Simulation summary

1. reaction Al(CH3CH(CH2)CH3)3(g) + Rh(CH2CHCH2)3(g) → RhAl(s) + 3 CH3C(CH2)CH3(g) + 3 CH2CCH2(g) + 3 H2(g): optB88-vdW//rev-vdW-DF2 (remark: this method missed its lab check, putting depositions too far uphill) ΔE_elec of reaction 3.65 eV, reaction free energy at 200 °C with each gas at 1 bar -2.37 eV, reaction free energy at 300 °C with each gas at 1 bar -3.42 eV, reaction free energy at 400 °C with each gas at 1 bar -4.47 eV
2. Si(100) 2×1 with both atoms of every dimer bearing one Cl, etch step (*Ge)SiCl3 + Cl(g) → *Ge• + SiCl4(g) (Cl• breaking the last Si-Ge back bond, from the Si side; once the site has reacted with 2 Cl2; Ge in place of three of the site's Si neighbours), lateral cell area of 1.18 nm²: transition-state theory on HSE06-D3(BJ)//r²SCAN+rVV10 (remark: this method missed its lab check on barriers; a lower path may exist; includes the strain of a crowded layer; semilocal DFT tends to lower or remove radicals' barriers; without the halogen atom's spin-orbit coupling) log10 of the gas-surface reaction rate per open site in s⁻¹ at 1 Torr and 25 °C, gas phase as the initial state -1.5, log10 of the gas-surface reaction rate per open site in s⁻¹ at 1 Torr and 250 °C, gas phase as the initial state 1.2, log10 of the gas-surface reaction rate per open site in s⁻¹ at 1 Torr and 600 °C, gas phase as the initial state 2.7
3. InP (F-43m) with C on 3.7% of the In sites (7.3×10²⁰ cm⁻³), periodic array of neutral dopants, at the undoped r2SCAN+rVV10 lattice, site symmetry 3m, no spin-orbit coupling: LAK on r²SCAN geometries (remark: not checked against measurements; another form is close in energy, and other methods may prefer it) doping-induced shift of the lowest level of the split valence band edge (majority spin) -0.157 eV, spectral weight of the lowest level of the split valence band edge (majority spin) 8 %, doping-induced valence-band-edge shift ΔE_v for the second-lowest split component (majority spin) -0.014 eV, spectral weight of the second-lowest-energy component of the split valence band maximum in the majority-spin channel 60 %, shift on doping of the third-lowest level into which the valence band edge splits (majority spin) 0.473 eV, spectral weight of the third-lowest level into which the valence band edge splits (majority spin) 17 %
4. loss of one H atom from adsorbed CHCHNH to the Al/Ni-terminated NiAl(110) surface, leaving CHCHN* and H*: harmonic transition-state theory on optB88-vdW//rev-vdW-DF2 (remark: the same calculation in rev-vdW-DF2 missed its lab check on barriers) decadic logarithm of the forward rate coefficient in s⁻¹ at 200 °C -0.2, decadic logarithm of the forward rate coefficient in s⁻¹ at 300 °C 2.1, decadic logarithm of the forward rate coefficient in s⁻¹ at 400 °C 3.7, 300 °C reverse rate constant per site at unit coverages, log10(k/s⁻¹) 3.6
5. bare (0001) face of ruthenium, isopropoxodimethylaluminium adsorbed on a full inhibitor layer of aniline (bound by aniline → C6H6N* + ½ H2; 1.9 per nm²), lateral cell area: 1.57 nm²: r²SCAN+rVV10 d(Al_mol···N_inh), shortest 1.93 Å, vertical position of the precursor's Al atom relative to the topmost non-hydrogen atom of the unperturbed layer, positive above 1.2 Å, adsorbate net charge from Bader analysis 0.04 e
6. gaseous AlMeEt⁻, singlet, anion of: ethyl(methyl)aluminium: ωB97X-D3(BJ) r(Al-C) (center to ligand) 2.050 Å, C–Al–C valence angle 97 degrees
7. amorphous InGaZnO4 with 6.9 OH per nm², F atom (in F4HOW; bonded to W; accepting an H bond from O; one of 4 alike) of the adsorbed product of the step O-WF5* + H2O → O-WF4(OH)* + HF (earlier: WF6 binds at O-H and loses F as HF), coverage 0.86 per nm²: r²SCAN ΔSCF on r²SCAN+rVV10 geometries (remark: not checked against measurements; one small patch, and a learned potential made the glass; the surface is metastable, as it has a lower form; the product may have lower forms) F 1s core-level shift (CLS) from the line of F bound to W in gas-phase WF6 -3.51 eV, initial-state contribution to the F 1s core-level shift relative to F bonded to W in gas-phase WF6 -2.27 eV, final-state contribution to the F 1s core-level shift relative to F bonded to W in gas-phase WF6 -1.24 eV
8. dissociation of an adsorbed C6 chain into 2 adsorbed CCC fragments on the Al-terminated Al3Ta(110) surface, chain-C6: a chain of bare carbon atoms: rev-vdW-DF2 (remark: not checked against measurements) ΔE_rxn (species adsorbed separately) -2.29 eV
9. gaseous Sn4(C5H2F6O4)2 (C5H2F6O4 has SMILES [O-]C([O-])(CC([O-])([O-])C(F)(F)F)C(F)(F)F), from the crystal with space group I41/a, 2 formula units per primitive cell: rev-vdW-DF2 dipole moment 0.00 D, mean Sn–O bond distance 2.182 Å
10. wurtzite GaN with Lu on 16.7% of the cation sites, (0001) film at +3% biaxial strain, one quasi-random Ga40Lu8N48 cell, lowest unconstrained path found for polarization reversal in 48 formula units: HSE06 on r²SCAN+rVV10 geometries calculated band gap (at the transition state) 2.63 eV
11. monoclinic zirconium(IV) oxide (P2_1/c), lead at the zirconium position: G₀W₀@r²SCAN + r²SCAN relaxation energies (remark: spin-orbit coupling matters here, and is left out; the host's gap may be too narrow; the carriers probably lie mostly on the host's atoms; not converged with the cell's size; not checked against measurements) transition level ε(0/2−) measured from the VBM 2.98 eV
12. gaseous IrOBr3, name: tribromooxoiridium: B2GP-PLYP-D3(BJ)//ωB97X-D3(BJ) (remark: not checked against measurements; spin-contaminated) first vertical ionization energy 9.56 eV, adiabatic ionization energy 9.58 eV, adiabatic electron affinity 3.13 eV, anion vertical detachment energy 4.45 eV
13. reaction CH3* → CH2* + H* on Al-terminated RuAl(100) precovered with 7.4 CH3 per nm², simulation cell of 1.07 nm² in the surface plane: optB88-vdW//rev-vdW-DF2 (remark: the same calculation in rev-vdW-DF2 missed its lab check on clean surfaces' barriers) transition-state energy relative to the separately adsorbed products 1.07 eV, difference in gas-referenced transition-state energy between the covered and clean surfaces (covered − clean) 0.44 eV
14. V_O in a-In-Ga-Zn-O (In:Ga:Zn = 1:2:1), sample #6, 171 atoms: DFT-r2SCAN (remark: a learned potential made the glass; not checked against measurements) mean energy over all O sites relative to the most stable form found, charge +2, each only locally relaxed 1.98 eV, standard deviation of the energy over all O sites at charge +2, each only locally relaxed 0.77 eV
15. 4H-carborundum (P6_3mc), fluorine–vacancy defect pair (F_C–V_Si), 4H polytype, charge -2, spin 1/2, on the hexagonal site of Si and the quasi-cubic site of C, about C1 symmetry, nucleus: F with 1 Si at 1.63 Å, part of the defect, 2.75 Å from the atom with the most spin: DD-PBE0 on HSE06 geometries Fermi contact hyperfine constant for ¹⁹F 29.1 MHz, ¹⁹F axial hyperfine parameter (A∥ − a_iso)/2 12.6 MHz, spin-up minus spin-down electron count in the atom's Voronoi cell 0.012 electrons
16. α-cristobalite SiO2(101) with 4.9 Si-H per nm², reaction Si-H* + aniline → Si-NHPh* + H2, 1.63 nm² cell, gas at 10 Pa: transition-state theory on ωB97M-V//r²SCAN+rVV10 (remark: not checked against measurements) log10 of the first-order rate constant for desorption of the gaseous product in s⁻¹ at 250 °C 12.0